First-principles data

With PBEsol (partly with r2SCAN force constants) + T-matrix and Boltzmann transport, we obtain for a boron interstitial in Si (defects of charge +1 at 1 × 10²⁰ cm⁻³, no scattering by free electrons or holes) (remark: the same calculation in r2SCAN missed its lab check on dopants that give free carriers; from a small supercell, whose images affect the defect strongly) a mean phonon-defect scattering rate (1 THz) of 0.027 ns⁻¹, a mean phonon-defect scattering rate (1.5 THz) of 0.18 ns⁻¹, a mean phonon-defect scattering rate (2 THz) of 0.74 ns⁻¹, a mean phonon-defect scattering rate (3 THz) of 19 ns⁻¹, a mean phonon-defect scattering rate (4 THz) of 60 ns⁻¹ and a mean phonon-defect scattering rate (6 THz) of 140 ns⁻¹. Calculations on Ce on C's site in C (Fd-3m) (neutral, 1e20 defects/cm³) with HSE06 (partly with r2SCAN force constants) + T-matrix and Boltzmann transport (remark: the same calculation in r2SCAN missed its lab check; from a small supercell, whose images affect the defect strongly) yield a mean phonon-defect scattering rate (4 THz) of 1700 ns⁻¹, a mean phonon-defect scattering rate (6 THz) of 46 ns⁻¹, a mean phonon-defect scattering rate (8 THz) of 39 ns⁻¹, a mean phonon-defect scattering rate (12 THz) of 73 ns⁻¹, a mean phonon-defect scattering rate (16 THz) of 150 ns⁻¹ and a mean phonon-defect scattering rate (24 THz) of 150 ns⁻¹.